Si(100)-(2×1), with one H on each dimer atom, etch step (*Si)2(*SiH)CH + H(g) → (*Si)(*SiH)CH2 + *Si• (H• breaking the C-Si back bond, from the C side; C in place of the reacting Si atom), 1.18 nm² cell
functional: rev-vdW-DF2//r2SCAN+rVV10
remark: not checked against measurements
product energy minus the sum of the isolated reactant energies: -1.58 eV

H_i in a-In-Sn-O (In:Sn = 5:1), sample #3, 155 atoms
functional: HSE06 + transition-state theory with r2SCAN prefactors
remark: a learned potential made the glass; the activation energy is too high, to judge by measurements on In-Ga-Zn oxides
log₁₀(D / cm² s⁻¹) in charge state +1 at 100 °C: -19.2
log₁₀(D / cm² s⁻¹) in charge state +1 at 200 °C: -15.2
log₁₀(D / cm² s⁻¹) in charge state +1 at 300 °C: -12.7
log₁₀(D / cm² s⁻¹) in charge state +1 at 400 °C: -10.9

gas-phase oxidative addition Ru(chd)(CO)2 + HF → RuH(chd)F(CO)2, chd: 1,3-cyclohexadiene
functional: ωB97M-V//ωB97X-D3(BJ)
remark: this method missed its lab check on transition metals' reaction enthalpies
298 K reaction enthalpy: -31.5 kJ mol⁻¹
reaction Gibbs energy ΔrG at 100 °C and 1 bar: 16.2 kJ mol⁻¹
reaction Gibbs energy ΔrG at 200 °C and 1 bar: 29.2 kJ mol⁻¹
reaction Gibbs energy ΔrG at 300 °C and 1 bar: 42.1 kJ mol⁻¹
reaction Gibbs energy ΔrG at 400 °C and 1 bar: 54.9 kJ mol⁻¹

gaseous Ru(NH2NH)Cl3
functional: r2SCAN-D4//ωB97X-D3(BJ)
E(singlet) − E(triplet): 26.0 kJ mol⁻¹
energy of the quintet relative to the triplet: 46.4 kJ/mol